A neutral S vacancy (VS) (5-fold site) in cubic ZrSc6S8 [Fm-3m] (30-atom cell, chemical potentials of the pure elements) was studied in LDA (remark: doubtful: it includes the strain energy of another functional's geometry), where its formation energy equals 4.59 eV.

A neutral In-on-Ag antisite defect (InAg) in hexagonal In3AgZr5 [P63/mcm] (36-atom cell, chemical potentials of the pure elements) was studied in PBEsol, where its formation energy equals -0.72 eV.

Neutral interstitial Sb (Sb_i) in trigonal Cu6CaSb4 [P3] (33-atom cell, chemical potentials of the pure elements) was studied in r²SCAN+SOC (remark: doubtful: it includes the strain energy of another functional's geometry), where its formation energy equals 2.37 eV.

A neutral Se vacancy (VSe) (next to 1 Sn, 1 Ti and 1 Zr) in monoclinic SnTi2ZrSe8 [C2/m] (36-atom cell, chemical potentials of the pure elements) was studied in PET-MAD-S 1.6 (machine-learned potential) (remark: doubtful: it includes the strain energy of another functional's geometry), where its formation energy equals 1.53 eV.

Within r2SCAN, a neutral S vacancy (VS) (site 2 of 3) in monoclinic Zn3Mg3S5Se [Cm] (36-atom cell, chemical potentials of the pure elements) is found to have a formation energy of 4.36 eV.

A neutral Se vacancy (VSe) (site 5 of 5) in triclinic Cd10SSe5Te4 [P1] (40-atom cell, chemical potentials of the pure elements) was studied in N12 (remark: doubtful: it includes the strain energy of another functional's geometry), where its formation energy equals 2.54 eV.

Within SevenNet-l3i5 (machine-learned potential), a neutral Os vacancy (VOs) in cubic OsBa2H6 [Fm-3m] (36-atom cell, chemical potentials of the pure elements) is found to have a formation energy of 2.47 eV.

A neutral As vacancy (VAs) (8-fold site) in orthorhombic CdCa2As2 [Cmc21] (30-atom cell, chemical potentials of the pure elements) was studied in PBEsol, where its formation energy equals 2.90 eV.

A neutral C interstitial in WNi2 [P6/mmm] (36-atom cell, Ni-rich) was studied in HSE06 (remark: doubtful: it includes the strain energy of another functional's geometry), where its formation energy equals 0.03 eV.

Within r2SCAN, a neutral Se vacancy (site 3 of 5) in Cd3Zn3SSe5 [P3m1] (36-atom cell, from the pure elements) is found to have a formation energy of 2.53 eV.

Within OFR2, a neutral Pt vacancy (site 2 of 3) in TaRh6Pt5 [Cmmm] (36-atom cell, from the pure elements) (remark: doubtful: it includes the strain energy of another functional's geometry) is found to have a formation energy of 2.32 eV.

Within PET-MAD-S 1.6 (machine-learned potential), a neutral Mo-on-Al antisite defect (MoAl) (next to 4 Al, 2 Mo and 6 Ti) in monoclinic Al3MoTi4 [Cm] (32-atom cell, chemical potentials of the pure elements) is found to have a formation energy of 0.80 eV.